{"compound": "InGaAs2 (112) [zincblende (110)]/CuBr (110) heterojunction", "method": "r2SCAN+rVV10 with HSE06 band edges", "remark": "not checked against measurements", "valence offset (film less substrate) [eV]": 0.71, "conduction offset (film less substrate) [eV]": -0.92}
{"compound": "a-Hf0.6P0.4O1.6N0.4/4H-SiC gate stack", "method": "r2SCAN with hybrid band edges", "remark": "a learned potential made the glass", "hole barrier [eV]": 1.375}
{"compound": "MgAg contact to 6H-SiC (000-1)", "method": "r2SCAN with HSE06 band edges", "remark": "this method failed its lab check", "electron barrier [eV]": 2.10, "hole barrier [eV]": 0.80}
{"compound": "a-Lu0.7Zr0.3O1.65/4H-SiC gate stack", "method": "r2SCAN with hybrid band edges", "remark": "a learned potential made the glass", "hole barrier [eV]": 2.195}
{"compound": "SnSe (111) (Cmcm) with a CoSi2 (111) overlayer", "method": "r2SCAN+rVV10 with HSE06 band edges", "remark": "this method failed a lab check: a barrier's change between two metals on one substrate", "electron barrier [eV]": 0.40, "hole barrier [eV]": 0.09}
{"compound": "F-43m ZnS(110) on P212121 BaSiO3(001)", "method": "r2SCAN+rVV10 with HSE06 band edges", "valence offset (film less substrate) [eV]": 1.93, "conduction offset (film less substrate) [eV]": -1.12}
{"compound": "Ni3Sn4 (001) deposited on AgCl (100)", "method": "r2SCAN+rVV10", "remark": "this method failed a lab check: work of separation", "work of separation [J/m²]": 0.96}
{"compound": "MgI2 (0001)/Sc4C3 (110) heterojunction", "method": "r2SCAN+rVV10 with HSE06 band edges", "valence offset (film less substrate) [eV]": -4.21, "conduction offset (film less substrate) [eV]": -1.04}
{"compound": "amorphous Y0.8Ti0.2O1.6 on GaN", "method": "dielectric-dependent PBE0", "remark": "a learned potential made the glass", "computed insulator gap [eV]": 5.505}
{"compound": "SiGe (110)/Ge (110) heterojunction, coincidence cell 2", "method": "HSE06", "remark": "this method missed its lab check", "valence offset (film less substrate) [eV]": -0.37, "conduction offset (film less substrate) [eV]": -0.06}
{"compound": "PtAl2 contact to β-Ga2O3 (001)", "method": "r2SCAN", "interface energy [J/m²]": -1.30}
{"compound": "HfTe2 (0001) deposited on hexagonal La (0001)", "method": "r2SCAN+rVV10", "work of separation [J/m²]": 1.61, "shortest distance across [Å]": 3.18, "contact potential [eV]": 1.46}
{"compound": "R3m MoS2(0001) on P-43m Cu3NbS4(110)", "method": "r2SCAN+rVV10", "shortest distance across [Å]": 2.20}
{"compound": "Mg0.6875Zn0.3125Se/ZnTe0.4375Se0.5625 heterojunction on a (001) InP substrate", "method": "HSE06 with spin–orbit coupling", "electron barrier from the first layer into the second [eV]": -0.020, "hole barrier from the first layer into the second [eV]": -1.090, "computed first layer's gap [eV]": 2.995, "computed second layer's gap [eV]": 1.885}
{"compound": "BeCu contact to AlGaN2 (10-10)", "method": "r2SCAN with HSE06 band edges", "remark": "this method failed its lab check", "electron barrier [eV]": 1.89, "hole barrier [eV]": 2.29}
{"compound": "crystalline HfTa gate electrode on a-ZrO2, with 7 interfacial O atoms per nm²", "method": "r2SCAN", "remark": "a learned potential made the glass", "work function of the parted electrode [eV]": 3.992, "unrelaxed work of separation [J/m²]": 3.422}
{"compound": "HfN (100) deposited on BiOF (001)", "method": "r2SCAN+rVV10", "shortest distance across [Å]": 2.05, "interface dipole [eV]": -1.34}
{"compound": "P42/mnm TaO2(100) on Pm-3m MgAg(110)", "method": "r2SCAN+rVV10", "work of separation [J/m²]": 1.12, "shortest distance across [Å]": 1.92, "contact potential [eV]": 0.49}
{"compound": "AlN (0001)B/6H SiC (0001)A heterojunction, coincidence cell 3", "method": "r2SCAN+rVV10", "remark": "this method missed its lab check", "valence offset (film less substrate) [eV]": -2.24, "conduction offset (film less substrate) [eV]": 0.30}
{"compound": "a-Si2Y2O7/InGaAs2 gate stack", "method": "dielectric-dependent PBE0", "remark": "a learned potential made the glass; this method failed its lab check", "computed insulator gap [eV]": 7.298}
{"compound": "SrHfO3 (010) deposited on tetragonal BaTiO3 (100)", "method": "r2SCAN+rVV10", "work of separation [J/m²]": 3.10, "shortest distance across [Å]": 1.92, "interface dipole [eV]": -2.83}
{"compound": "ZnPtF6 (01-12)/MgTi2O5 (110) heterojunction", "method": "r2SCAN+rVV10 with HSE06 band edges", "valence offset (film less substrate) [eV]": -0.11, "conduction offset (film less substrate) [eV]": -0.29}
{"compound": "MgS (100) with a NiSi2 (110) overlayer", "method": "r2SCAN+rVV10 with HSE06 band edges", "remark": "this method failed a lab check: a barrier's change between two metals on one substrate", "electron barrier [eV]": 1.94, "hole barrier [eV]": 1.89}
{"compound": "CaPtF6 (12-32)/MgGeO3 (110) heterojunction", "method": "r2SCAN+rVV10 with HSE06 band edges", "valence offset (film less substrate) [eV]": -2.04, "conduction offset (film less substrate) [eV]": -1.98}
{"compound": "Cl in an interfacial interstitial site of the GaAs/Ge(001) heterostructure", "system": "impurity sheet density 1.55×10¹⁴ cm⁻²", "method": "HSE06", "remark": "another sort of site lies lower", "segregation energy (from the interior of Ge) [eV]": -0.18}
{"compound": "Fm-3m PbSe(110) on P-43m Cu3NbS4(110)", "method": "r2SCAN+rVV10", "work of separation [J/m²]": 0.72, "shortest distance across [Å]": 2.30, "interface dipole [eV]": -0.50}
{"compound": "Lu5Si3 on Si(001), with segregated Mg", "method": "r2SCAN with HSE06 band edges", "remark": "this method failed its lab check", "electron barrier [eV]": 0.19, "hole barrier [eV]": 0.93}
{"compound": "crystalline VAlN2 gate electrode on a-ZrO2, with 7 interfacial O atoms per nm²", "method": "r2SCAN", "remark": "a learned potential made the glass; this method failed its lab check", "effective work function [eV]": 4.866}
{"compound": "amorphous Hf0.6Ga0.4O1.8 on GaN", "method": "r2SCAN", "remark": "a learned potential made the glass", "insulator density [g/cm³]": 7.427, "insulator's optical permittivity": 3.789}
{"compound": "TiAl2 on InAs(001)", "method": "r2SCAN", "interface energy [J/m²]": 0.85}
{"compound": "W (110)/Ni2Si (100) (Co2Si type)", "method": "r2SCAN+rVV10", "work of separation [J/m²]": 4.54, "work of adhesion (at most twice the metal's surface energy) [J/m²]": 4.54, "contact angle [degrees]": 81, "spacing [Å]": 1.80}
{"compound": "FePt (001) deposited on Li3TaO4 (001)", "method": "r2SCAN+rVV10", "remark": "this method failed a lab check: work of separation", "work of separation [J/m²]": 1.36}